Computed values

- amorphous Si3N4 with surface densities of 4.3 NH2 and 4.3 NH per nm², reaction N-H* + Hf(NMe2)4 → N-Hf(NMe2)3* + HNMe2 (Hf(NMe2)4 = tetrakis(dimethylamido)hafnium) at a full inhibitor layer of butylamine (bound by BuNH2 → C4H11N*; 1.7 per nm²), 1.16 nm² cell: ωB97M-V//r2SCAN+rVV10 (remark: not checked against measurements; its edge-sharing tetrahedra may be unusually reactive; one patch of a glass that a learned potential made; the reference layer relaxed to a lower form; the slab has a lower form) apparent activation energy relative to the separated reactants -0.95 eV, energy barrier with respect to the adsorbed state 0.49 eV, increase in TS energy caused by the inhibitor, relative to the uninhibited surface, each at its best site 0.03 eV, E(adsorbed products) − E(separated reactants) -1.77 eV, reaction energy including product desorption, relative to the separated reactants -1.21 eV